At the LDA level, a (110)-oriented surface of Sn3Se4 (tin selenide) (space group C2/m) (3.8 Å slab) shows a conduction band minimum below the vacuum level of 4.67 eV.